{"compound": "O4 P1 Sn1", "space_group": "C2/m", "method": "r2SCAN", "electron effective mass for density of states calculations [m0]": 0.53, "N_C (300 K) [cm^-3]": 9.6e+18, "CB1–CB2 separation [eV]": 1.11, "m_h [m0]": 2.5, "valence-band density-of-states effective mass [m0]": 4.4, "300 K effective density of valence-band states N_V [cm^-3]": 2.3e+20}
{"compound": "CsHSeO₄ (cesium hydrogen selenate)", "space_group": "P2₁/c", "method": "r2SCAN", "electron effective mass for density of states calculations [m0]": 0.60, "N_C (300 K) [cm^-3]": 1.2e+19, "CB1–CB2 separation [eV]": 0.95, "m_h [m0]": 23, "valence-band density-of-states effective mass [m0]": 18, "300 K effective density of valence-band states N_V [cm^-3]": 1.9e+21}
{"compound": "S7 Y2 Zr2", "space_group": "Imm2", "method": "r2SCAN", "electron effective mass for density of states calculations [m0]": 0.84, "N_C (300 K) [cm^-3]": 1.9e+19, "CB1–CB2 separation [eV]": 1.04, "m_h [m0]": 0.58, "valence-band density-of-states effective mass [m0]": 0.80, "300 K effective density of valence-band states N_V [cm^-3]": 1.8e+19}
{"compound": "Ag1 O8 W2 Y1", "space_group": "P1̄", "method": "r2SCAN", "electron effective mass for density of states calculations [m0]": 3.0, "N_C (300 K) [cm^-3]": 1.3e+20, "CB1–CB2 separation [eV]": 0.62, "m_h [m0]": 1.6, "valence-band density-of-states effective mass [m0]": 1.8, "300 K effective density of valence-band states N_V [cm^-3]": 6.1e+19}
{"compound": "LiAgAl2Te4", "space_group": "I-4", "method": "r²SCAN+rVV10", "electron effective mass for density of states calculations [m0]": 0.33, "N_C (300 K) [cm^-3]": 4.8e+18, "CB1–CB2 separation [eV]": 0.05, "m_h [m0]": 0.78, "valence-band density-of-states effective mass [m0]": 0.97, "300 K effective density of valence-band states N_V [cm^-3]": 2.4e+19}
{"compound": "Rb5Hf2F13", "space_group": "C2/m", "method": "r2SCAN", "electron effective mass for density of states calculations [m0]": 0.59, "N_C (300 K) [cm^-3]": 1.1e+19, "CB1–CB2 separation [eV]": 0.72, "valence-band density-of-states effective mass [m0]": 25, "300 K effective density of valence-band states N_V [cm^-3]": 3.2e+21, "valence-band separation E_v1 − E_v2 [eV]": 0.00}
{"compound": "C₁₅H₉ClN₄O", "space_group": "P1̄", "method": "r²SCAN+rVV10", "electron effective mass for density of states calculations [m0]": 12, "N_C (300 K) [cm^-3]": 1.1e+21, "CB1–CB2 separation [eV]": 0.08, "m_h [m0]": 2.9, "valence-band density-of-states effective mass [m0]": 6.3, "300 K effective density of valence-band states N_V [cm^-3]": 3.9e+20}
{"compound": "Ca1 N3 Re1", "space_group": "C2/c", "method": "r2SCAN", "electron effective mass for density of states calculations [m0]": 4.3, "N_C (300 K) [cm^-3]": 2.2e+20, "CB1–CB2 separation [eV]": 0.00, "m_h [m0]": 3.3, "valence-band density-of-states effective mass [m0]": 3.3, "300 K effective density of valence-band states N_V [cm^-3]": 1.5e+20}
{"compound": "K₃Mo₄O₁₃F·3H₂O", "space_group": "P1̄", "method": "r2SCAN", "electron effective mass for density of states calculations [m0]": 18, "N_C (300 K) [cm^-3]": 1.9e+21, "CB1–CB2 separation [eV]": 0.03, "m_h [m0]": 46, "valence-band density-of-states effective mass [m0]": 16, "300 K effective density of valence-band states N_V [cm^-3]": 1.7e+21}
{"compound": "K3HoSi3O9", "space_group": "Pmn21", "method": "r2SCAN", "electron effective mass for density of states calculations [m0]": 0.62, "N_C (300 K) [cm^-3]": 1.2e+19, "CB1–CB2 separation [eV]": 0.43, "m_h [m0]": 8.8, "valence-band density-of-states effective mass [m0]": 8.5, "300 K effective density of valence-band states N_V [cm^-3]": 6.2e+20}
{"compound": "Rb2SbClF6", "space_group": "C2/m", "method": "r2SCAN", "electron effective mass for density of states calculations [m0]": 1.0, "N_C (300 K) [cm^-3]": 2.7e+19, "CB1–CB2 separation [eV]": 3.19, "valence-band density-of-states effective mass [m0]": 34, "300 K effective density of valence-band states N_V [cm^-3]": 5.1e+21, "valence-band separation E_v1 − E_v2 [eV]": 0.15}
{"compound": "Na₂MnSiO₄ (sodium manganese silicate)", "space_group": "Pc", "method": "r²SCAN+U", "electron effective mass for density of states calculations [m0]": 0.46, "N_C (300 K) [cm^-3]": 7.8e+18, "energy of the next same-spin conduction band above the lowest conduction band [eV]": 2.11, "m_h [m0]": 22, "valence-band density-of-states effective mass [m0]": 18, "300 K effective density of valence-band states N_V [cm^-3]": 2e+21}